Computed values

We ran r2SCAN+rVV10 on the reaction O-As(OEt)2* + Sb(SiMe3)3 → O-As(OEt)(Sb(SiMe3)2)* + SiMe3(OEt) (ligand swap with a co-reactant; following O-H* + As(OEt)3 → O-As(OEt)2* + EtOH; the grafted As is bonded to one O of the surface) on alpha-cristobalite SiO$_{2}$ (101) surface, single silanol coverage 4.9 /nm² (periodic surface cell, 1.63 nm²) and found that its net Bader charge of the reacting As atom at the saddle point is 1.82 e, its net Bader charge of the reacting O atom at the saddle point is -1.30 e, its net Bader charge of the reacting Sb atom at the saddle point is -0.57 e and its net Bader charge of the reacting Si atom at the saddle point is 2.75 e.
When the reaction GaCl3(g) → GaCl2* + Cl* (dissociative adsorption; GaCl2 goes to the As atom and Cl to the In atom) at two bonded surface atoms (bare In and bare As) on clean InAs(110) (1.57 nm² cell) is calculated with r2SCAN+rVV10, the net Bader charge of the reacting As atom at the saddle point is -0.76 e, the net Bader charge of the reacting In atom at the saddle point is 1.00 e, the net Bader charge of the reacting Ga atom at the saddle point is 1.24 e and the net Bader charge of the reacting Cl atom at the saddle point is -0.65 e.
We ran r2SCAN+rVV10 on the reaction Ga(C2H5)3(g) → Ga(C2H5)2* + C2H5* (dissociative adsorption; Ga(C2H5)2 goes to the As atom and C2H5 to the Al atom) at two bonded surface atoms (bare Al and bare As) on clean AlAs (110) facet (periodic surface cell, 1.36 nm²) and found that its net Bader charge of the reacting As atom at the saddle point is -1.90 e, its net Bader charge of the reacting Al atom at the saddle point is 2.17 e, its net Bader charge of the reacting Ga atom at the saddle point is 1.18 e and its net Bader charge of the reacting C atom at the saddle point is -0.75 e.
When the reaction Al(CH3)2* → AlCH3* + CH3* (decomposition of an adsorbed fragment; the group's CH3 moves to a surface Ga atom that is bonded to its site, and its Al atom bonds to a surface As atom that is two bonds from its site) at two bonded surface atoms (Ga-CH3 and As-Al(CH3)2) on otherwise clean GaAs(110) surface (periodic surface cell, 1.35 nm²) is calculated with r2SCAN+rVV10 (remark: the surface rearranged as it relaxed), the net Bader charge of the reacting As atom at the saddle point is -1.16 e, the net Bader charge of the reacting Ga atom at the saddle point is 0.80 e, the net Bader charge of the reacting Al atom at the saddle point is 2.19 e and the net Bader charge of the reacting C atom at the saddle point is -0.47 e.